crystal	system	method	remark	result
isolated system of one neutral helium atom and one neutral silver atom	state: lowest found, energy reference: free atoms	scalar-relativistic ωB97M-V	not checked against measurements	V(r = 0.07 Å) 10980.3 eV; V(r = 0.1 Å) 6374.6 eV; V(r = 0.125 Å) 4396.1 eV; V(r = 0.15 Å) 3189.1 eV; V(r = 0.2 Å) 1881.1 eV; V(r = 0.25 Å) 1223.0 eV
an isolated pair of neutral Mn and Ru atoms	lowest electronic state found, relative to the separate atoms	scalar-relativistic ωB97M-V	not checked against measurements	V(r = 1.2 Å) 34.46 eV; V(r = 1.3 Å) 19.53 eV; V(r = 1.4 Å) 10.71 eV; V(r = 1.5 Å) 5.844 eV; V(r = 1.6 Å) 3.337 eV; V(r = 1.8 Å) 0.946 eV
isolated system of one neutral ruthenium atom and one neutral thallium atom	state: lowest found, energy reference: free atoms	scalar-relativistic LDA	not checked against measurements; lacks spin-orbit coupling, which matters here	V(r = 1.1 Å) 182.5 eV; V(r = 1.2 Å) 118.5 eV; V(r = 1.3 Å) 76.82 eV; V(r = 1.4 Å) 49.52 eV; V(r = 1.5 Å) 31.53 eV; V(r = 1.6 Å) 19.64 eV
isolated system of one neutral tungsten atom and one neutral platinum atom	state: lowest found, energy reference: free atoms	scalar-relativistic LDA	not checked against measurements	V(r = 0.45 Å) 7581.1 eV; V(r = 0.5 Å) 5321.7 eV; V(r = 0.6 Å) 2690.1 eV; V(r = 0.7 Å) 1469.9 eV; V(r = 0.8 Å) 837.5 eV; V(r = 0.9 Å) 490.3 eV
isolated system of one neutral strontium atom and one neutral ruthenium atom	state: lowest found, energy reference: free atoms	scalar-relativistic ωB97M-V	not checked against measurements	V(r = 0.3 Å) 10120.0 eV; V(r = 0.35 Å) 6833.3 eV; V(r = 0.45 Å) 3430.4 eV; V(r = 0.5 Å) 2455.5 eV; V(r = 0.6 Å) 1367.2 eV; V(r = 0.7 Å) 820.6 eV
an isolated pair of neutral Ca and Se atoms	lowest electronic state found, relative to the separate atoms	scalar-relativistic ωB97M-V	not checked against measurements	V(r = 0.6 Å) 694.0 eV; V(r = 0.7 Å) 425.9 eV; V(r = 0.8 Å) 276.1 eV; V(r = 0.9 Å) 182.5 eV; V(r = 1 Å) 120.7 eV; V(r = 1.1 Å) 79.68 eV
isolated system of one neutral nickel atom and one neutral cesium atom	state: lowest found, energy reference: free atoms	scalar-relativistic PBE0	not checked against measurements	V(r = 1.3 Å) 37.00 eV; V(r = 1.4 Å) 23.03 eV; V(r = 1.5 Å) 14.07 eV; V(r = 1.6 Å) 8.329 eV; V(r = 1.8 Å) 2.484 eV; V(r = 2 Å) 0.433 eV
an isolated pair of neutral Co and Xe atoms	lowest electronic state found, relative to the separate atoms	scalar-relativistic ωB97M-V	not checked against measurements	V(r = 2.2 Å) 1.425 eV; V(r = 2.4 Å) 0.840 eV; V(r = 2.6 Å) 0.580 eV; V(r = 2.8 Å) 0.474 eV